Q: What does TASK give for an In vacancy near the interface of Al2O3 on In0.5Ga0.5As(110) (7.0 Å into the In0.5Ga0.5As from interface 2, the lower (110) face of In0.5Ga0.5As against Al2O3, at a site bonded to 4 As) (remark: one site in one model; a metastable level in HSE06; the defect moves or rebonds away from this site; the same calculation in HSE06 missed its lab check)?
A: The transition level above valence band of In0.5Ga0.5As (+3/+2) is 0.14 eV and the transition level above valence band of In0.5Ga0.5As (+1/0) is 0.48 eV.